Simulation summary

compound & space group & case & functional & E$_{form}$ [eV per atom] & experiment \\
\hline
Mn3RhAl4 & Im-3m & - & DFT (r2SCAN) & -0.47 & - \\
marcasite FeS$_2$ & Pnnm, no. 58 & treated as non-magnetic & DFT (PBE) & -0.53 & FeS2 (marcasite, Pnnm): formation enthalpy -169.4 kJ/mol (298 K) \\
CuRh$_3$Tb$_2$ & R$\bar{3}$m, no. 166 & - & DFT (r2SCAN) & -0.69 & - \\
Cd$_2$Sr & Imma, no. 74 & - & DFT (r2SCAN) & -0.38 & - \\